1. tetragonal yttrium dicarbide, barium atom occupying an yttrium lattice site, sublattice concentration 1/8: LDA density of states within about 0.4 eV of the Fermi energy 0.265 states/eV per atom
2. Ti4W [P21/m], (001) facet, thickness t = 13.8 Å: EAM (force field) surface energy γ 1.47 J m-2
3. Ni2Al5 [C2/c], (001) surface, 9.9 Å film: HSE06 computed VBM–CBM gap 0.00 eV
4. Mo3VSeTe7 [P3m1], Bi substituting for Te (site 6 of 7), 1 in 21: HSE06 computed energy gap between occupied and unoccupied states 0.000 eV, net μ_spin per cell 4 Bohr magnetons, largest local magnetic moment (spin contribution) 1.751 Bohr magnetons
5. Sc2AgGa2 [P4/mbm]: MACE-MPA-0 (machine-learned potential) formation enthalpy -0.53 eV/atom
6. Heusler Co2FeSi, rhodium atom occupying a silicon lattice site, sublattice concentration 1/8: HISS (remark: doubtful) density of states within about 0.4 eV of the Fermi energy 0.154 states/eV per atom, net μ_spin per cell 49.01 Bohr magnetons
7. tetragonal LaVO4 [I41/amd], Pt substituting for V, 25% Pt: LDA net μ_spin per cell 1 Bohr magnetons, largest local magnetic moment (spin contribution) 0.264 Bohr magnetons
8. CsRb3Br4F4 [Amm2]: LAK computed VBM–CBM gap 3.00 eV